{"formula": "Si dangling bond (backed by two O and one Si) with added NH2 near the interface of SiO2 on Si(001) (model 2)", "case": "0.9 Å into the amorphous SiO2 from interface 1", "xc": "HISS", "remark": "one site in one model; shallow levels aren't counted; a lower structure may be missing; its depth differs with its charge", "q for all E_F within the Si band gap [e]": 0.00}